Relaxed structures from a DFT study of In on Cd's site at the Cd core of the 30° Shockley partial in CdTe (F-43m)

They can include metastable forms and reference structures, such as a clean host or a free molecule. Learned potentials proposed many of the starting structures, and made any amorphous part.

The defect in the perfect supercell (Cd287InTe288), relaxed in r2SCAN:
576
Lattice="24.0947 -22.7167 0 24.0947 22.7167 0 0 0 18.5481" pbc="T T T"
Te 24.093 -19.875 0
Cd 26.771 -18.93 0
Te 18.739 -16.088 0
Te 26.77 -16.09 0
Cd 21.417 -15.141 0
Cd 29.446 -15.147 0
Te 13.386 -12.303 0
Te 21.416 -12.303 0
Te 29.447 -12.306 0
Cd 16.063 -11.355 0
Cd 24.092 -11.357 0
Cd 32.12 -11.366 0.006
Te 16.062 -8.517 0
Te 24.094 -8.518 0
Cd 10.709 -7.572 0
Cd 18.739 -7.571 0
Cd 26.769 -7.572 0.001
Cd 34.788 -7.552 0.043
Te 10.708 -4.732 0
Te 18.739 -4.731 0
Te 26.769 -4.733 0
Te 42.841 -4.724 0.01
Cd 5.356 -3.786 0
Cd 13.385 -3.787 0
Cd 21.416 -3.785 0
Cd 29.441 -3.782 0.004
Cd 37.456 -3.777 0.042
Te 5.353 -0.947 0
Te 13.385 -0.946 0
Te 21.417 -0.946 0
Te 29.447 -0.945 0.001
Te 45.511 -0.942 0
Cd 0.003 0.004 0
Cd 8.031 -0.002 0
Cd 16.063 -0.003 0
Cd 24.094 -0.001 0.001
Cd 32.12 0.006 0.003
Cd 40.162 0.009 0.006
Te 8.029 2.839 0
Te 16.064 2.839 0
Te 24.096 2.839 0.001
Te 32.127 2.842 0
Te 40.158 2.843 0
Cd 10.706 3.78 0
Cd 18.741 3.781 0.001
Cd 26.773 3.785 0.001
Cd 34.803 3.789 0.001
Cd 42.836 3.791 0.001
Te 10.704 6.624 0
Te 18.744 6.625 0.003
Te 26.775 6.624 0.001
Te 34.804 6.626 0
Cd 13.383 7.551 0.002
Cd 21.424 7.562 0.001
Cd 29.452 7.572 0.001
Cd 37.481 7.576 0
Te 13.38 10.403 0.01
Te 21.426 10.406 0.003
Te 29.451 10.411 0.001
Cd 24.106 11.355 0.001
Cd 32.129 11.359 0.001
Te 16.067 14.196 0.004
Te 24.096 14.195 0.003
Te 32.126 14.198 0
Cd 26.777 15.145 0.001
Te 26.772 17.983 0
Cd 21.436 18.94 0.002
Cd 22.758 -18.926 2.319
Te 22.755 -16.088 2.318
Te 30.783 -16.094 2.319
Cd 17.402 -15.14 2.319
Cd 25.432 -15.143 2.318
Te 17.401 -12.302 2.318
Te 25.432 -12.304 2.318
Te 33.458 -12.312 2.322
Cd 12.048 -11.356 2.319
Cd 20.078 -11.355 2.318
Cd 28.107 -11.359 2.319
Te 12.047 -8.517 2.319
Te 20.078 -8.516 2.318
Te 28.113 -8.52 2.316
Te 36.138 -8.531 2.329
Cd 14.724 -7.571 2.319
Cd 22.755 -7.571 2.319
Cd 30.787 -7.573 2.318
Te 6.693 -4.733 2.318
Te 14.724 -4.731 2.319
Te 22.755 -4.731 2.319
Te 30.786 -4.735 2.317
Te 38.828 -4.726 2.328
Cd 9.37 -3.787 2.318
Cd 17.401 -3.786 2.319
Cd 25.43 -3.785 2.32
Cd 33.453 -3.778 2.33
Cd 41.507 -3.769 2.333
Te 1.337 -0.947 2.318
Te 9.369 -0.947 2.318
Te 17.402 -0.946 2.319
Te 25.433 -0.947 2.319
Te 33.467 -0.944 2.317
Te 41.5 -0.938 2.322
Cd 4.016 -0.001 2.319
Cd 12.046 -0.002 2.318
Cd 20.078 -0.001 2.319
Cd 28.108 0.001 2.321
Cd 36.143 0.001 2.318
Cd 44.181 0.009 2.321
Te 4.013 2.838 2.318
Te 12.047 2.839 2.318
Te 20.08 2.84 2.32
Te 28.112 2.839 2.319
Te 36.144 2.838 2.317
Te 44.174 2.845 2.319
Cd 6.69 3.781 2.319
Cd 14.724 3.78 2.319
Cd 22.758 3.783 2.32
Cd 30.788 3.788 2.32
Cd 38.819 3.792 2.319
Te 14.726 6.624 2.321
Te 22.76 6.623 2.321
Te 30.79 6.626 2.319
Te 38.819 6.628 2.318
Cd 9.364 7.561 2.322
Cd 17.402 7.57 2.318
Cd 25.438 7.569 2.319
Cd 33.467 7.574 2.319
Te 17.402 10.419 2.318
Te 25.437 10.409 2.32
Te 33.466 10.412 2.319
Cd 12.035 11.34 2.334
Cd 20.088 11.351 2.318
Cd 28.115 11.357 2.319
Te 20.072 14.194 2.319
Te 28.111 14.197 2.32
Cd 22.757 15.144 2.318
Cd 30.789 15.144 2.319
Te 22.758 17.983 2.321
Cd 25.439 18.931 2.319
Cd 38.791 -7.553 2.354
Te 24.094 -19.875 4.637
Cd 26.771 -18.931 4.637
Te 18.74 -16.087 4.637
Te 26.769 -16.091 4.637
Cd 21.417 -15.14 4.637
Cd 29.445 -15.148 4.638
Te 13.386 -12.303 4.637
Te 21.417 -12.302 4.637
Te 29.445 -12.307 4.638
Cd 16.063 -11.355 4.637
Cd 24.093 -11.356 4.637
Cd 32.118 -11.363 4.641
Te 16.063 -8.516 4.637
Te 24.095 -8.517 4.636
Te 32.124 -8.523 4.637
Cd 10.708 -7.572 4.637
Cd 18.74 -7.57 4.637
Cd 26.771 -7.573 4.635
Te 10.708 -4.733 4.637
Te 18.74 -4.731 4.637
Te 26.772 -4.734 4.637
Te 34.804 -4.734 4.638
Te 42.841 -4.73 4.641
Cd 5.356 -3.787 4.637
Cd 13.385 -3.787 4.637
Cd 21.416 -3.785 4.638
Cd 29.446 -3.786 4.638
Te 5.353 -0.948 4.637
Te 13.385 -0.946 4.637
Te 21.417 -0.945 4.638
Te 29.451 -0.948 4.636
Te 37.483 -0.943 4.637
Te 45.514 -0.943 4.638
Cd 0.004 0.004 4.637
Cd 8.031 -0.003 4.637
Cd 16.062 -0.002 4.637
Cd 24.094 -0.001 4.638
Cd 32.125 0.003 4.638
Cd 40.158 0.01 4.641
Te 8.029 2.837 4.637
Te 16.064 2.839 4.637
Te 24.096 2.839 4.638
Te 32.129 2.84 4.637
Te 40.159 2.845 4.638
Cd 10.706 3.779 4.637
Cd 18.74 3.785 4.636
Cd 26.773 3.785 4.638
Cd 34.805 3.787 4.636
Cd 42.836 3.793 4.638
Te 10.706 6.621 4.638
Te 18.741 6.628 4.636
Te 26.775 6.624 4.638
Te 34.806 6.625 4.636
Cd 13.382 7.56 4.639
Cd 21.421 7.568 4.637
Cd 29.452 7.572 4.638
Cd 37.481 7.576 4.637
Te 13.386 10.404 4.642
Te 21.419 10.41 4.638
Te 29.451 10.411 4.638
Cd 16.059 11.351 4.642
Cd 24.099 11.357 4.637
Cd 32.129 11.358 4.638
Te 16.068 14.194 4.633
Te 24.092 14.197 4.636
Te 32.126 14.197 4.638
Cd 26.773 15.144 4.637
Cd 18.746 15.151 4.642
Te 26.772 17.983 4.637
Cd 21.427 18.938 4.639
Cd 34.793 -7.57 4.65
Cd 37.475 -3.777 4.65
Cd 22.757 -18.927 6.956
Te 22.754 -16.089 6.956
Te 30.784 -16.094 6.956
Cd 17.402 -15.139 6.956
Cd 25.431 -15.144 6.956
Te 17.402 -12.301 6.956
Te 25.43 -12.304 6.956
Te 33.461 -12.31 6.956
Cd 12.048 -11.356 6.955
Cd 20.078 -11.355 6.955
Cd 28.105 -11.36 6.956
Te 12.047 -8.518 6.955
Te 20.08 -8.516 6.956
Te 28.109 -8.52 6.955
Te 36.147 -8.524 6.956
Cd 14.724 -7.571 6.955
Cd 22.757 -7.571 6.955
Cd 30.782 -7.573 6.956
Cd 38.821 -7.573 6.955
Te 6.692 -4.734 6.956
Te 14.724 -4.731 6.955
Te 22.756 -4.732 6.956
Te 30.788 -4.735 6.956
Te 38.825 -4.735 6.956
Cd 9.37 -3.788 6.956
Cd 17.401 -3.786 6.956
Cd 25.432 -3.786 6.955
Cd 33.46 -3.783 6.956
Cd 41.499 -3.776 6.955
Te 1.339 -0.946 6.956
Te 9.369 -0.948 6.956
Te 17.401 -0.945 6.956
Te 25.435 -0.947 6.955
Te 33.467 -0.946 6.955
Te 41.499 -0.941 6.955
Cd 4.018 -0.001 6.956
Cd 12.046 -0.004 6.956
Cd 20.078 0.002 6.956
Cd 28.111 -0.001 6.955
Cd 36.141 0.006 6.956
Cd 44.178 0.008 6.955
Te 4.014 2.839 6.956
Te 12.046 2.837 6.956
Te 20.078 2.843 6.956
Te 28.113 2.838 6.955
Te 36.144 2.842 6.955
Te 44.174 2.844 6.956
Cd 6.691 3.782 6.955
Cd 14.723 3.779 6.956
Cd 22.757 3.784 6.956
Cd 30.789 3.787 6.955
Cd 38.819 3.793 6.956
Te 14.726 6.621 6.956
Te 22.758 6.625 6.956
Te 30.79 6.625 6.956
Te 38.82 6.63 6.956
Cd 9.365 7.564 6.956
Cd 17.402 7.566 6.956
Cd 25.436 7.571 6.956
Cd 33.468 7.572 6.955
Te 17.403 10.41 6.956
Te 25.434 10.411 6.956
Te 33.466 10.411 6.956
Cd 12.039 11.352 6.955
Cd 20.082 11.356 6.956
Cd 28.113 11.358 6.956
Te 20.08 14.197 6.956
Te 28.108 14.197 6.956
Cd 22.761 15.146 6.956
Cd 30.787 15.143 6.956
Te 22.759 17.984 6.955
Cd 25.439 18.933 6.956
Te 24.094 -19.875 9.274
Cd 26.771 -18.931 9.274
Te 18.74 -16.087 9.274
Te 26.769 -16.091 9.274
Cd 21.417 -15.14 9.274
Cd 29.445 -15.148 9.273
Te 13.386 -12.303 9.274
Te 21.416 -12.302 9.274
Te 29.445 -12.308 9.274
Cd 16.063 -11.355 9.274
Cd 24.093 -11.356 9.274
Cd 32.117 -11.363 9.27
Te 16.063 -8.516 9.274
Te 24.095 -8.517 9.275
Te 32.125 -8.522 9.274
Cd 10.709 -7.572 9.274
Cd 18.74 -7.571 9.274
Cd 26.771 -7.572 9.275
Cd 34.794 -7.571 9.263
Te 10.708 -4.733 9.274
Te 18.739 -4.731 9.274
Te 26.772 -4.733 9.274
Te 34.805 -4.734 9.274
Te 42.841 -4.73 9.269
Cd 5.356 -3.787 9.274
Cd 13.385 -3.787 9.274
Cd 21.416 -3.785 9.273
Cd 29.445 -3.786 9.273
Cd 37.476 -3.778 9.263
Te 5.353 -0.948 9.275
Te 13.385 -0.946 9.274
Te 21.417 -0.945 9.273
Te 29.451 -0.948 9.274
Te 37.483 -0.943 9.274
Te 45.514 -0.943 9.273
Cd 0.004 0.004 9.274
Cd 8.031 -0.003 9.274
Cd 16.062 -0.002 9.274
Cd 24.094 -0.001 9.273
Cd 32.125 0.003 9.273
Cd 40.158 0.01 9.269
Te 8.029 2.837 9.274
Te 16.064 2.839 9.274
Te 24.096 2.839 9.273
Te 32.128 2.84 9.274
Te 40.159 2.845 9.274
Cd 10.706 3.779 9.274
Cd 18.74 3.786 9.275
Cd 26.773 3.785 9.273
Cd 34.805 3.787 9.275
Cd 42.836 3.793 9.274
Te 10.706 6.621 9.273
Te 18.741 6.628 9.276
Te 26.775 6.624 9.273
Te 34.805 6.625 9.275
Cd 13.382 7.56 9.272
Cd 21.421 7.568 9.274
Cd 29.452 7.572 9.273
Cd 37.481 7.576 9.274
Te 13.386 10.404 9.269
Te 21.419 10.41 9.274
Te 29.451 10.411 9.273
Cd 16.059 11.35 9.27
Cd 24.099 11.357 9.274
Cd 32.129 11.359 9.273
Te 16.068 14.194 9.278
Te 24.092 14.197 9.276
Te 32.126 14.198 9.274
Cd 26.772 15.144 9.275
Cd 18.746 15.151 9.27
Te 26.772 17.983 9.274
Cd 21.427 18.938 9.272
Cd 22.757 -18.926 11.592
Te 22.755 -16.088 11.593
Te 30.783 -16.094 11.592
Cd 17.401 -15.14 11.593
Cd 25.431 -15.143 11.592
Te 17.401 -12.302 11.593
Te 25.431 -12.304 11.593
Te 33.458 -12.312 11.589
Cd 12.048 -11.356 11.592
Cd 20.078 -11.356 11.593
Cd 28.106 -11.359 11.592
Te 12.047 -8.517 11.593
Te 20.078 -8.517 11.593
Te 28.113 -8.519 11.595
Te 36.138 -8.531 11.586
Cd 14.724 -7.571 11.592
Cd 22.754 -7.571 11.592
Cd 30.787 -7.573 11.593
Cd 38.791 -7.553 11.558
Te 6.693 -4.733 11.593
Te 14.724 -4.731 11.593
Te 22.754 -4.732 11.592
Te 30.785 -4.735 11.594
Te 38.828 -4.725 11.586
Cd 9.37 -3.787 11.593
Cd 17.401 -3.786 11.592
Cd 25.43 -3.786 11.591
Cd 33.453 -3.779 11.581
Cd 41.508 -3.769 11.577
Te 1.337 -0.947 11.593
Te 9.369 -0.947 11.593
Te 17.402 -0.946 11.593
Te 25.433 -0.947 11.592
Te 33.466 -0.944 11.593
Te 41.499 -0.938 11.589
Cd 4.016 -0.001 11.593
Cd 12.046 -0.002 11.593
Cd 20.078 -0.001 11.592
Cd 28.108 0.001 11.59
Cd 36.143 0.001 11.593
Cd 44.18 0.009 11.59
Te 4.013 2.839 11.593
Te 12.046 2.839 11.593
Te 20.08 2.84 11.592
Te 28.112 2.839 11.592
Te 36.144 2.838 11.595
Te 44.174 2.844 11.592
Cd 6.69 3.782 11.592
Cd 14.724 3.78 11.592
Cd 22.758 3.782 11.592
Cd 30.787 3.788 11.591
Cd 38.819 3.792 11.592
Te 14.726 6.624 11.591
Te 22.76 6.623 11.591
Te 30.789 6.626 11.592
Te 38.819 6.629 11.593
Cd 9.364 7.561 11.59
Cd 17.402 7.57 11.594
Cd 25.438 7.569 11.592
Cd 33.466 7.574 11.592
Te 17.402 10.419 11.594
Te 25.437 10.41 11.591
Te 33.466 10.412 11.592
Cd 12.035 11.341 11.577
Cd 20.089 11.351 11.593
Cd 28.115 11.358 11.592
Te 20.072 14.194 11.594
Te 28.111 14.197 11.592
Cd 22.757 15.144 11.594
Cd 30.789 15.144 11.592
Te 22.758 17.983 11.59
Cd 25.439 18.932 11.592
Te 24.093 -19.875 13.911
Cd 26.771 -18.93 13.911
Te 18.739 -16.089 13.911
Te 26.769 -16.09 13.911
Cd 21.416 -15.142 13.911
Cd 29.446 -15.147 13.911
Te 13.386 -12.303 13.911
Te 21.416 -12.303 13.911
Te 29.447 -12.305 13.911
Cd 16.063 -11.355 13.911
Cd 24.092 -11.357 13.911
Cd 32.12 -11.365 13.905
Te 16.062 -8.517 13.911
Te 24.094 -8.518 13.911
Te 32.132 -8.522 13.918
Cd 10.709 -7.572 13.911
Cd 18.739 -7.571 13.911
Cd 26.768 -7.572 13.91
Cd 34.789 -7.552 13.871
Te 10.708 -4.732 13.911
Te 18.739 -4.731 13.911
Te 26.768 -4.733 13.911
Te 34.793 -4.725 13.913
Te 42.841 -4.725 13.9
Cd 5.357 -3.786 13.911
Cd 13.385 -3.787 13.911
Cd 21.415 -3.785 13.911
Cd 29.44 -3.782 13.908
Cd 37.457 -3.78 13.872
Te 37.485 -0.951 13.918
Te 5.353 -0.947 13.911
Te 13.385 -0.946 13.911
Te 21.417 -0.946 13.911
Te 29.447 -0.945 13.911
Te 45.511 -0.943 13.911
Cd 0.003 0.004 13.911
Cd 8.031 -0.002 13.911
Cd 16.063 -0.003 13.911
Cd 24.094 -0.001 13.91
Cd 32.119 0.006 13.908
Cd 40.161 0.009 13.904
Te 8.029 2.839 13.911
Te 16.064 2.839 13.911
Te 24.096 2.838 13.911
Te 32.127 2.842 13.911
Te 40.157 2.842 13.911
Cd 10.706 3.78 13.911
Cd 18.741 3.781 13.91
Cd 26.773 3.785 13.91
Cd 34.803 3.79 13.91
Cd 42.836 3.791 13.911
Te 10.705 6.624 13.911
Te 18.744 6.625 13.909
Te 26.775 6.625 13.911
Te 34.804 6.627 13.911
Cd 13.383 7.551 13.909
Cd 21.424 7.562 13.91
Cd 29.452 7.573 13.911
Cd 37.481 7.576 13.911
Te 13.38 10.403 13.9
Te 21.426 10.405 13.908
Te 29.451 10.412 13.911
Cd 16.059 11.309 13.92
Cd 24.106 11.355 13.91
Cd 32.129 11.359 13.911
Te 16.067 14.196 13.909
Te 24.097 14.195 13.909
Te 32.126 14.198 13.911
Cd 26.777 15.145 13.91
Cd 18.787 15.165 13.92
Te 26.772 17.984 13.911
Cd 21.436 18.94 13.909
Cd 22.754 -18.929 16.23
Te 22.753 -16.091 16.23
Te 30.787 -16.088 16.23
Cd 17.401 -15.14 16.23
Cd 25.43 -15.145 16.23
Te 17.401 -12.302 16.23
Te 25.431 -12.305 16.23
Te 33.465 -12.297 16.23
Cd 12.048 -11.356 16.23
Cd 20.078 -11.356 16.23
Cd 28.106 -11.36 16.23
Te 12.047 -8.517 16.23
Te 20.078 -8.517 16.23
Te 28.109 -8.519 16.23
Te 36.142 -8.521 16.231
Cd 14.724 -7.571 16.23
Cd 22.754 -7.571 16.23
Cd 30.779 -7.567 16.229
In 38.822 -7.572 16.231
Te 6.693 -4.733 16.23
Te 14.724 -4.731 16.23
Te 22.754 -4.732 16.23
Te 30.779 -4.731 16.23
Te 38.821 -4.73 16.231
Cd 9.37 -3.787 16.23
Cd 17.401 -3.786 16.23
Cd 25.429 -3.785 16.23
Cd 33.443 -3.771 16.229
Cd 41.547 -3.776 16.228
Te 1.338 -0.945 16.23
Te 9.369 -0.947 16.23
Te 17.402 -0.946 16.23
Te 25.432 -0.946 16.23
Te 33.461 -0.94 16.229
Te 41.488 -0.948 16.229
Cd 4.017 0.001 16.23
Cd 12.046 -0.003 16.23
Cd 20.078 -0.001 16.23
Cd 28.107 0.002 16.23
Cd 36.134 0.007 16.229
Cd 44.173 0.002 16.23
Te 4.015 2.841 16.23
Te 12.046 2.839 16.23
Te 20.08 2.84 16.23
Te 28.111 2.84 16.23
Te 36.143 2.841 16.229
Te 44.17 2.839 16.23
Cd 6.692 3.786 16.23
Cd 14.724 3.778 16.23
Cd 22.758 3.781 16.23
Cd 30.787 3.789 16.23
Cd 38.819 3.792 16.23
Te 14.725 6.623 16.23
Te 22.761 6.623 16.23
Te 30.789 6.627 16.23
Te 38.819 6.628 16.23
Cd 9.368 7.571 16.23
Cd 17.406 7.552 16.23
Cd 25.439 7.569 16.23
Cd 33.466 7.574 16.23
Te 17.415 10.404 16.23
Te 25.438 10.409 16.23
Te 33.466 10.412 16.23
Cd 12.056 11.308 16.229
Cd 20.101 11.341 16.23
Cd 28.116 11.358 16.23
Te 20.091 14.187 16.23
Te 28.11 14.197 16.23
Cd 22.776 15.147 16.23
Cd 30.789 15.144 16.23
Te 22.758 17.984 16.23
Cd 25.44 18.933 16.229
Te 32.131 -8.523 18.541
Te 34.792 -4.725 18.546
Te 37.485 -0.949 18.541
Cd 16.059 11.308 18.54
Cd 18.788 15.165 18.54
